Calculated properties

[r2SCAN+rVV10] amorphous SiO2 with a surface OH density of 4.1 nm⁻², reaction O-H* + O-Ge(OH)3* → (O)2Ge(OH)2* + H2O (condensation; following O-H* + GeCl4 → O-GeCl3* + HCl and then O-GeCl3* + H2O → O-GeCl2(OH)* + HCl and then O-GeCl2(OH)* + H2O → O-GeCl(OH)2* + HCl and then O-GeCl(OH)2* + H2O → O-Ge(OH)3* + HCl; the grafted Ge is bonded to one O of the surface), 1.45 nm² supercell (remark: one patch of a glass that a learned potential made): calculated E_LUMO − E_HOMO of the thin slab before the step (surface states counted) = 5.85 eV, calculated band gap Eg of the thin slab with surface states at the transition-state geometry = 6.14 eV, calculated band gap of the thin slab after the reaction step (surface states included, any gas-phase product removed) = 6.21 eV
[HSE06-D3(BJ)//r2SCAN+rVV10] Ge(110):H (1 H per top Ge), etch step (*Ge)(*GeH)2Ge(NH2) + H2O(g) → (*Ge)(*GeH)Ge(NH2)(OH) + *GeH2 (H2O breaking the Ge-Ge chain bond), 1.36 nm² surface cell (remark: its k-points omit Γ, so the gap may be too wide): calculated thin-slab energy gap before the reaction step, taking surface states into account = 2.47 eV, E_HOMO − E_vac of the slab before reaction = -5.24 eV, lowest unoccupied level of the slab relative to the vacuum level before reaction = -2.77 eV, calculated energy gap Eg of the thin slab with its surface states at the transition state = 2.36 eV, calculated post-reaction thin-slab bandgap (products adsorbed, surface states included) = 2.41 eV
[HSE06-D3(BJ)//r2SCAN+rVV10] clean GaP(001)-2×4 mixed-dimer model, reaction Zn(C2H5)2(g) → ZnC2H5* + C2H5* (dissociative adsorption; ZnC2H5 goes to the P atom and C2H5 to the Ga atom) at the two atoms of one dimer (bare Ga and bare P), 2.36 nm² supercell (remark: its k-points omit Γ, so the gap may be too wide): calculated E_LUMO − E_HOMO of the thin slab before the step (surface states counted) = 1.94 eV, E_HOMO − E_vac of the slab before the reaction step = -5.05 eV, slab LUMO energy relative to vacuum before the reaction step = -3.12 eV, calculated electronic gap of the thin slab model with its surface states after reaction and before any product desorbs = 1.94 eV
[r2SCAN+rVV10] H-covered diamond(111), neutral P atom on C's site, 0.88 nm² supercell (remark: a carrier lies partly on the slab's underside; its k-points omit Γ, so the gap may be too wide): calculated HOMO–LUMO gap of the slab with P in the first atomic layer = 1.71 eV, calculated gap of the thin slab with its surface states (with P in the top atomic layer, without that site's H) = 3.17 eV
[r2SCAN+rVV10] otherwise Cl-covered Si(001)-2×1, reaction Ga(CH3)3(g) → Ga(CH3)2* + CH3* (dissociative adsorption) at the two atoms of one dimer (bare Si and bare Si), 2.36 nm² cell (remark: its k-points omit Γ, so the gap may be too wide): calculated E_LUMO − E_HOMO of the thin slab before the step (surface states counted) = 1.17 eV, calculated electronic gap of the thin slab model with its surface states after reaction and before any product desorbs = 1.83 eV
[HSE06-D3(BJ)//r2SCAN+rVV10] bixbyite-phase In2O3(111) after hydroxylation, with 3.4 μ-OH per nm², etch step *In + *OH + HF(g) + HF(g) → *In-F + HF(g) + H2O(g) (HF turning OH into H2O, with a second HF as the proton's relay), 1.78 nm² surface cell: calculated thin-slab energy gap before the reaction step, taking surface states into account = 2.70 eV, E_HOMO − E_vac of the slab before reaction = -6.47 eV, lowest unoccupied level of the slab relative to the vacuum level before reaction = -3.77 eV, calculated band gap Eg of the thin slab after reaction (surface states included, any gas-phase product removed) = 2.70 eV, top of the slab's occupied states relative to vacuum at the end of the step, with any evolved gas removed = -6.70 eV, vacuum-aligned lowest unoccupied level of the product slab, free of gaseous products = -4.00 eV
[HSE06-D3(BJ)//r2SCAN+rVV10] (NH2 + H)/AlN(10-10) at a coverage of one NH2 on each surface Al and one H on each surface N, reaction N-AlH2(NMe3)* + NH3 → N-AlH(NH2)(NMe3)* + H2 (co-reactant's ligand exchange; following N-H* + AlH3(NMe3) → N-AlH2(NMe3)* + H2; the grafted Al is bonded to one N and two NH2 of the surface), 0.93 nm² supercell (remark: other bonds change too): calculated band gap of the thin slab after the reaction step (surface states included, any gas-phase product removed) = 4.80 eV, highest occupied orbital energy E_HOMO of the reacted slab (vacuum level at zero, any gaseous product desorbed) = -5.66 eV, lowest unoccupied energy level of the product slab with respect to vacuum, without any gaseous by-product = -0.86 eV
[HSE06-D3(BJ)//r2SCAN+rVV10] (-111) surface of monoclinic HfO2, hydroxylated with 2.3 terminal and 2.3 bridging OH per nm², reaction O-H* + ZrI4 → O-ZrI3* + HI (first ligand exchange), 1.31 nm² supercell: calculated E_LUMO − E_HOMO of the thin slab before the step (surface states counted) = 5.93 eV, E_HOMO − E_vac of the slab before the reaction step = -7.75 eV, slab LUMO energy relative to vacuum before the reaction step = -1.82 eV
[HSE06-D3(BJ)//r2SCAN+rVV10] β-Si3N4(0001) terminated with 6.0 NH2 and 6.0 NH groups per nm², reaction N-H* + B(OMe)3 → N-B(OMe)2* + MeOH (first ligand exchange), 1.50 nm² supercell: calculated E_LUMO − E_HOMO of the thin slab before the step (surface states counted) = 4.14 eV, E_HOMO − E_vac of the slab before the reaction step = -4.86 eV, slab LUMO energy relative to vacuum before the reaction step = -0.72 eV, calculated band gap Eg of the thin slab with surface states at the transition-state geometry = 4.61 eV, calculated band gap of the thin slab after the reaction step (surface states included, any gas-phase product removed) = 4.23 eV, highest occupied orbital energy E_HOMO of the reacted slab (vacuum level at zero, any gaseous product desorbed) = -4.95 eV
[HSE06-D3(BJ)//r2SCAN+rVV10] (2×1)-reconstructed diamond(100) surface, each dimer carbon bonded to a single H, etch step (*C)2(*CH)CH + H2O(g) → (*C)2CH(OH) + *CH2 (H2O breaking the C-C dimer bond), 1.01 nm² surface cell (remark: its k-points omit Γ, so the gap may be too wide; the saddle may be that of another motion): calculated energy gap Eg of the thin slab with its surface states at the transition state = 2.35 eV
[HSE06-D3(BJ)//r2SCAN+rVV10] H-covered Si(001)-2×1, neutral Sb atom on Si's site, 2.36 nm² cell (remark: a state is metallic, and so sensitive to the k-mesh; its electronic state is in doubt; its k-points omit Γ, so the gap may be too wide): calculated gap of the thin slab with its surface states (with Sb in the ninth atomic layer) = 0.06 eV
[HSE06-D3(BJ)//r2SCAN+rVV10] otherwise clean Si(001)-(2×1) surface whose top layer is Ge, reaction SbH* → Sb* + H* (decomposition of an adsorbed fragment; the group's H moves to a surface Ge atom that is two bonds from its site) bridging the two atoms of one dimer (Ge and Ge), 2.36 nm² supercell (remark: its k-points omit Γ, so the gap may be too wide): calculated E_LUMO − E_HOMO of the thin slab before the step (surface states counted) = 1.04 eV, E_HOMO − E_vac of the slab before the reaction step = -5.18 eV, slab LUMO energy relative to vacuum before the reaction step = -4.13 eV, calculated band gap Eg of the thin slab with surface states at the transition-state geometry = 0.58 eV